First-principles data

Formula & System & Theory & Remark & Quadrupole coupling C_Q of ⁷¹Ga [MHz] & Field-gradient asymmetry η \\
\hline
indium gallium oxide (amorphous, 1 In per 5 Ga) & Ga atom (neighbours O at 1.83, 1.84 and 1.87 Å; H at 1.62 Å; nearest metal Ga at 3.08 Å; 1.62 Å from the defect) at interstitial H (charge -1; as H on metal; nearest metals Ga at 1.6 Å, In at 2.0 Å, In at 3.3 Å, Ga at 3.4 Å and Ga at 3.5 Å) & HSE06 on r²SCAN geometries & such values missed their lab check; a learned potential made the glass; usually not the lowest form at this charge; the sign means little, as η is near 1 & 9.2 & 0.95 \\